DFT results

formula, space group, system, functional, remark, result
InGaZnO4, P2/m, "interstitial O, Ga and Zn ordered in rows, charge +1, spin 1/2, about Cs symmetry, nucleus: In with 6 O at 2.12 to 2.31 Å, 2.31 Å from the atom with the most spin", DD-PBE0 on HSE06 geometries, the state is in doubt; the isotropic part lacks core polarization, isotropic ¹¹⁵In hyperfine coupling a -16.7 MHz; axial ¹¹⁵In hyperfine coupling b (A∥ = a + 2b) -0.62 MHz
reaction TaI5* + AlCl2* → TaI4* + AlCl2I* on the Al-terminated Al3Ta(110) surface, -, -, r2SCAN+rVV10//rev-vdW-DF2, the same calculation in rev-vdW-DF2 missed its lab check; a lower minimum lies just before the saddle; the top lies below the separated reactants or products, activation barrier from the separately adsorbed reactants -0.11 eV
pristine Mo(110), -, "reaction [CH3O3S]* + MoO2Cl2 → Cl* + [CH3O3S]MoO2Cl* at a full inhibitor layer of methanesulfonic acid (bound by MeSO3H → CH3SO3* + ½ H2; 5.9 per nm²), 1.54 nm² periodic slab model", r2SCAN+rVV10, -, reacting Mo-O distance at the transition state 2.52 Å; reacting Mo-Cl distance at the transition state (shorter of two) 2.45 Å; reacting Mo-Cl distance at the transition state (longer of two) 4.03 Å
reaction HF* → F* + H* on Si-terminated tetragonal MoSi2(112) precovered with 14.5 F per nm², -, periodic surface cell of 1.24 square nanometres, r2SCAN+rVV10//rev-vdW-DF2, "the same calculation in rev-vdW-DF2 missed its lab check on clean surfaces' barriers; the layer has a lower arrangement that the search missed; the surface itself rearranges; the layer rearranges into a higher form than its reference, and a lower one may exist; may include a further rebuilding of the surface", "energy of the transition state relative to the gas-phase reactant 0.53 eV; energy of the transition state less that on the clean surface, both relative to the gas 0.50 eV"
NbF5 + AlCl3 → NbClF4 + AlCl2F (gas-phase ligand exchange), -, -, ωB97X-D3(BJ), -, Nb-Cl distance (new bond in the first product) 2.25 Å; Nb-Cl Mayer bond order (new bond in the first product) 1.12; Hirshfeld charge on the Nb in the first product 1.06 e; Al-F distance (new bond in the second product) 1.64 Å; Al-F Mayer bond order (new bond in the second product) 1.15; Hirshfeld charge on the Al in the second product 0.64 e
one Ag atom on substrate-free monolayer 1H-MoSe2 with a Mo-centred vacancy including three of its first-shell Se atoms (cut from the top face), -, at its most stable site, r2SCAN+rVV10, -, height above the sheet's mid-plane -0.28 Å; Bader charge of Ag 0.15 e; Hirshfeld moment of Ag 0.04 μB; net spin moment 1 μB; shortest Ag-Se distance 2.47 Å; shortest Ag-Mo distance 3.13 Å
cubic Y2O3, -, Si interstitial defect, HSE06, -, "distance from the Si atom to its nearest neighbour, O (charge +4) 1.63 Å; distance from the Si atom to its nearest neighbour, O (charge +2) 1.71 Å; distance from the Si atom to its nearest neighbour, O (charge 0) 1.73 Å; distance from the Si atom to its nearest neighbour, O (charge -2) 1.74 Å"
BH2OCH(CH2N(CH3)2)(CH3) adsorbed on Cu(111), -, -, r2SCAN+rVV10//rev-vdW-DF2, the same calculation in rev-vdW-DF2 missed its lab check on binding energies, harmonic free energy of adsorption at 10 Pa (200 °C) 0.20 eV; harmonic free energy of adsorption at 10 Pa (300 °C) 0.47 eV; harmonic free energy of adsorption at 10 Pa (400 °C) 0.73 eV
the 180° domain wall on (10-10) in wurtzite Al0.667Mg0.167Hf0.167N, -, "the zigzag inversion boundary IDB*, one random arrangement of 216 sites", r2SCAN+rVV10, -, mean bond length of Al (inside a domain) 1.908 Å; mean bond length of Mg (inside a domain) 2.063 Å; mean bond length of Hf (inside a domain) 2.052 Å; mean bond length of Al (at the wall) 1.904 Å; mean bond length of Mg (at the wall) 2.070 Å; mean bond length of Hf (at the wall) 2.056 Å
diamond cubic Si, -, "Al–C defect pair (Al_Si–C_Si), charge -1, C3v symmetry, atom: the defect's Al, with 1 C and 3 Si as neighbours", r2SCAN, -, "on-site force constant (stiffest axis, with all other atoms held) 11.6 eV/Å²; on-site force constant (middle axis, with all other atoms held) 10.3 eV/Å²; on-site force constant (softest axis, with all other atoms held) 10.1 eV/Å²"
gas-phase reaction LaMe3 + H2O → LaMe2(OH) + CH4, -, -, ωB97M(2)//PBE0-D3(BJ), not checked against measurements, reaction enthalpy at 298 K -203.3 kJ/mol
In-Zn-O in the amorphous phase (In:Zn at. ratio 1:2), -, "Zn atom (neighbours O at 1.97, 1.97, 1.99 and 2.01 Å; nearest metal Zn at 2.75 Å; 2.27 Å from the defect) at interstitial H (charge 0; as H on metal; nearest metals Zn at 1.7 Å, In at 2.0 Å, Zn at 2.3 Å, In at 2.8 Å and In at 2.9 Å)", r2SCAN, a learned potential made the glass; the structure isn't a minimum in HSE06; this form is never the stable one in HSE06, net s spin on the atom (in its PAW sphere) -0.002 electrons; net p spin on the atom (in its PAW sphere) -0.003 electrons; net d spin on the atom (in its PAW sphere) 0.006 electrons